First-principles data

crystal; space group; system; method; work function [eV]
triclinic Ni8GeSi7(0 1 1) surface; P-1; no spin; r²SCAN; 4.66
monoclinic HfZr2C2 (hafnium zirconium carbide); C2/c; (1 3 1) slab; r²SCAN; 3.50
rhombohedral Ti3Pt2C2 (titanium platinum carbide); R-3m; (0001) slab; r²SCAN; 4.28
triclinic Hf12N13 (hafnium nitride); P-1; (-1 3 1) slab; r²SCAN; 2.10
trigonal Re3B4 (rhenium boride); P-3m1; (10-10) slab; r²SCAN; 4.89
tetragonal Ti2TcFe intermetallic; P4/mmm; (1 0 2) slab; r²SCAN; 3.70
orthorhombic Co3SbTe2(3 1 1) surface; Cmcm; -; r²SCAN; 4.72
hexagonal Zr5As3O(10-12) surface; P63/mcm; -; r²SCAN; 3.44